Calculated properties

We ran transition-state theory on rev-vdW-DF2//r2SCAN+rVV10 on the reaction Hf(NEtMe)4 → HfC12H32N4(H)* (in which the surface's O-H bond parts, with what it took from the surface in brackets; Hf(NEtMe)4 = tetrakis(ethylmethylamido)hafnium) at a full inhibitor layer of butylphosphonic acid (bound by BuPO3H2 + OH* → PC4H10O3* + H2O; 3.3 per nm²) on amorphous HfO2 with 6.7 OH per nm² (1.19 nm² cell, gas at 10 Pa) (remark: not checked against measurements; an unconfirmed saddle; one patch of a glass that a learned potential made; with estimated vibrations) and found that its log10 of the forward rate constant from the adsorbed state (s⁻¹) at 250 °C is -6.8.
When the reaction [C4H10N]* + Hf(NMe2)4 → NMe2* + [C4H10N]Hf(NMe2)3 (Hf(NMe2)4 = tetrakis(dimethylamido)hafnium) at a full inhibitor layer of butylamine (bound by BuNH2 → C4H10N* + ½ H2; 6.1 per nm²) on clean tungsten (110) surface (10 Pa gas pressure, 1.48 nm² cell) is calculated with transition-state theory on rev-vdW-DF2//r2SCAN+rVV10 (remark: not checked against measurements; an inhibitor lifts off the surface, over an unknown barrier; from a constrained structure, not a true saddle; with estimated vibrations), the log10 of the forward rate constant from the adsorbed state (s⁻¹) at 250 °C is -68.1.
We ran transition-state theory on ωB97M-V//r2SCAN+rVV10 on the reaction Si-H* + aniline → Si-NHPh* + H2 on silicon (100) surface, 2×1 dimer reconstruction, with one hydrogen atom on each dimer atom (10 Pa gas pressure, 1.18 nm² cell) (remark: r2SCAN+rVV10 missed its lab check on sticking probabilities; a lower path may exist; with estimated vibrations) and found that its log10 of the forward rate constant from the adsorbed state (s⁻¹) at 250 °C is -5.6.
We ran transition-state theory on rev-vdW-DF2//r2SCAN+rVV10 on the reaction Ru(tmm)(CO)3 → Ru(tmm)(CO)2* + CO (Ru(tmm)(CO)3 = tricarbonyl(trimethylenemethane)ruthenium) at a full inhibitor layer of pivalic acid (bound by tBuCOOH + OH* → C5H9O2* + H2O; 2.8 per nm²), less one molecule per cell, on amorphous SiO₂ with 4.1×10¹⁴ OH/cm² (10 Pa gas pressure, 1.45 nm² cell) (remark: not checked against measurements; one patch of a glass that a learned potential made; the slab has a lower form; with estimated vibrations) and found that its log10 of the forward rate constant from the adsorbed state (s⁻¹) at 250 °C is -6.3.
When the reaction [C2H3O2]* + Hf(NMe2)4 → NMe2* + [C2H3O2]Hf(NMe2)3 (Hf(NMe2)4 = tetrakis(dimethylamido)hafnium) at a full inhibitor layer of acetic acid (bound by AcOH + NH2* → C2H3O2* + NH3; 4.3 per nm²), less one molecule per cell, on amorphous Si₃N₄, surface groups: 4.3 NH₂/nm² + 4.3 NH/nm² (10 Pa gas pressure, 1.16 nm² cell) is calculated with transition-state theory on ωB97M-V//r2SCAN+rVV10 (remark: not checked against measurements; from a constrained structure, not a true saddle; its edge-sharing tetrahedra may be unusually reactive; one patch of a glass that a learned potential made; the slab has a lower form; with estimated vibrations), the log10 of the forward rate constant from the adsorbed state (s⁻¹) at 250 °C is 0.7.
When the reaction O-[C3H9Si]* + MoO2Cl2 → O-MoOCl2(O[C3H9Si])* at a full inhibitor layer of (dimethylamino)trimethylsilane (bound by SiMe3(NMe2) + H* → SiC3H9* + C2H7N; 2.5 per nm²) on amorphous Si₂N₂O surface terminated with 1.7 NH₂, 3.4 OH and 3.4 NH groups per nm² (10 Pa gas pressure, 1.18 nm² cell) is calculated with transition-state theory on optB88-vdW//r2SCAN+rVV10 (remark: not checked against measurements; its edge-sharing tetrahedra may be unusually reactive; one patch of a glass that a learned potential made; the slab has a lower form; with estimated vibrations), the log10 of the forward rate constant from the adsorbed state (s⁻¹) at 400 °C is -1.9.
When the reaction Ru(tmm)(CO)3 → Ru(tmm)(CO)2* + CO (Ru(tmm)(CO)3 = tricarbonyl(trimethylenemethane)ruthenium) at a full inhibitor layer of trimethoxy(propyl)silane (bound by Si(nPr)(OMe)3 + H* → SiC5H13O2* + CH4O; 2.0 per nm²) on amorphous WO3 with 4.1 OH per nm² (a model of tungsten's native oxide) (1.46 nm² cell, gas at 10 Pa) is calculated with transition-state theory on rev-vdW-DF2//r2SCAN+rVV10 (remark: not checked against measurements; an unconfirmed saddle; one patch of a glass that a learned potential made; with estimated vibrations), the log10 of the forward rate constant from the adsorbed state (s⁻¹) at 250 °C is -8.5.
When the reaction [C4H12NSi]* + Ru(tmm)(CO)3 → [C4H12NSi]Ru(tmm)(CO)2* + CO (Ru(tmm)(CO)3 = tricarbonyl(trimethylenemethane)ruthenium) at a full inhibitor layer of bis(dimethylamino)dimethylsilane (bound by SiMe2(NMe2)2 + H* → SiC4H12N* + C2H7N; 1.8 per nm²), less one molecule per cell, on amorphous Al₂O₃ with 7.2×10¹⁴ OH/cm² (10 Pa gas pressure, 1.11 nm² cell) is calculated with transition-state theory on rev-vdW-DF2//r2SCAN+rVV10 (remark: not checked against measurements; an unconfirmed saddle; one patch of a glass that a learned potential made; the slab has a lower form; with estimated vibrations), the log10 of the forward rate constant from the adsorbed state (s⁻¹) at 250 °C is -6.2.
We ran transition-state theory on optB88-vdW//r2SCAN+rVV10 on the reaction toluidine → C7H8N* + H* (by N-H scission; toluidine = p-toluidine) on clean copper (111) surface (10 Pa gas pressure, 0.88 nm² cell) (remark: r2SCAN+rVV10 missed its lab check on sticking probabilities) and found that its log10 of the forward rate constant from the adsorbed state (s⁻¹) at 250 °C is -1.0.
When the reaction HfCp(NMe2)3 → Hf(C5H5)(NMe2)2* + NMe2* (HfCp(NMe2)3 = (cyclopentadienyl)tris(dimethylamido)hafnium) on amorphous TiO₂ with 4.1×10¹⁴ OH/cm² (10 Pa gas pressure, 1.46 nm² cell) is calculated with transition-state theory on rev-vdW-DF2//r2SCAN+rVV10 (remark: this method missed its lab check on sticking probabilities; a higher saddle may lie on the way; one patch of a glass that a learned potential made; the adsorbed molecule has a nearly broken bond; with estimated vibrations), the log10 of the forward rate constant from the adsorbed state (s⁻¹) at 250 °C is 12.2.
When the reaction Ru(EtCp)2 → C14H17Ru* + H* (by C-H scission; Ru(EtCp)2 = bis(ethylcyclopentadienyl)ruthenium) at a full inhibitor layer of aniline (bound by aniline → C6H6N* + ½ H2; 1.9 per nm²) on clean ruthenium (0001) surface (10 Pa gas pressure, 1.57 nm² cell) is calculated with transition-state theory on rev-vdW-DF2//r2SCAN+rVV10 (remark: not checked against measurements; with estimated vibrations), the log10 of the forward rate constant from the adsorbed state (s⁻¹) at 250 °C is 12.4, the base-10 logarithm of the reverse rate coefficient in s⁻¹ at 250 °C is 6.5 and the log10 of the reactive sticking probability at 250 °C is 0.0.
We ran transition-state theory on rev-vdW-DF2//r2SCAN+rVV10 on the reaction Mo(NtBu)2(NMe2)2 → Mo(NtBu)(NMe2)2* + NtBu* (Mo(NtBu)2(NMe2)2 = bis(tert-butylimido)bis(dimethylamido)molybdenum) at a full inhibitor layer of butanethiol (bound by BuSH → C4H9S* + ½ H2; 5.9 per nm²), less one molecule per cell, on clean molybdenum (110) surface (10 Pa gas pressure, 1.54 nm² cell) (remark: not checked against measurements; a surface atom is drawn up, over an unknown barrier; from a constrained structure, not a true saddle; its electronic state is in doubt; with estimated vibrations) and found that its log10 of the forward rate constant from the adsorbed state (s⁻¹) at 250 °C is -54.9.
We ran transition-state theory on rev-vdW-DF2//r2SCAN+rVV10 on the reaction Mo(cht)(CO)3 → Mo(cht)(CO)2* + CO* (Mo(cht)(CO)3 = tricarbonyl(cycloheptatriene)molybdenum) at a full inhibitor layer of butylphosphonic acid (bound by BuPO3H2 → PC4H10O3* + ½ H2; 5.6 per nm²), less one molecule per cell, on pristine (100) surface of TiN (10 Pa gas pressure, 1.78 nm² cell) (remark: not checked against measurements; a surface atom is drawn up, over an unknown barrier; from a constrained structure, not a true saddle; its electronic state is in doubt; with estimated vibrations) and found that its log10 of the forward rate constant from the adsorbed state (s⁻¹) at 250 °C is -73.6.
We ran transition-state theory on rev-vdW-DF2//r2SCAN+rVV10 on the reaction [C5H14NSi]* + Ru(EtCp)2 → EtCp* + [C5H14NSi]Ru(EtCp)* (Ru(EtCp)2 = bis(ethylcyclopentadienyl)ruthenium) at a full inhibitor layer of (dimethylamino)trimethylsilane (bound by SiMe3(NMe2) → SiC5H14N* + ½ H2; 2.0 per nm²) on clean cobalt (0001) surface (10 Pa gas pressure, 1.47 nm² cell) (remark: not checked against measurements; a structure isn't fully relaxed; from a constrained structure, not a true saddle; with estimated vibrations) and found that its log10 of the forward rate constant from the adsorbed state (s⁻¹) at 250 °C is -14.0.
We ran transition-state theory on rev-vdW-DF2//r2SCAN+rVV10 on the reaction Ru(cymene)(chd) → Ru(cymene)* + chd* (with further changes of bonds; Ru(cymene)(chd) = (1,3-cyclohexadiene)(p-cymene)ruthenium) on bare C54-TiSi2(001) (1.57 nm² cell, gas at 10 Pa) (remark: this method missed its lab check on sticking probabilities; a higher saddle may lie on the way; the adsorbed molecule has a nearly broken bond; the slab has a lower form; with estimated vibrations) and found that its log10 of the forward rate constant from the adsorbed state (s⁻¹) at 250 °C is 6.5.
We ran transition-state theory on rev-vdW-DF2//r2SCAN+rVV10 on the reaction O-H* + Ru(PhEt)(Et-chd) → O-Ru(Et-chd)(PhEt·H)* (Ru(PhEt)(Et-chd) = (1-ethyl-1,4-cyclohexadiene)(ethylbenzene)ruthenium) on hydroxylated m-ZrO₂(-111) with 4.5 bridging OH/nm² (10 Pa gas pressure, 1.33 nm² cell) (remark: this method missed its lab check on sticking probabilities; a higher saddle may lie on the way; a lower path may exist; with estimated vibrations) and found that its log10 of the forward rate constant from the adsorbed state (s⁻¹) at 250 °C is -8.2.
We ran transition-state theory on optB88-vdW//r2SCAN+rVV10 on the reaction Ge-H* + SiH3Cl → Ge-SiH3* + HCl on germanium (100) surface, 2×1 dimer reconstruction, with one hydrogen atom on each dimer atom (10 Pa gas pressure, 1.28 nm² cell) (remark: r2SCAN+rVV10 missed its lab check on sticking probabilities; with estimated vibrations) and found that its log10 of the forward rate constant from the adsorbed state (s⁻¹) at 250 °C is -1.7.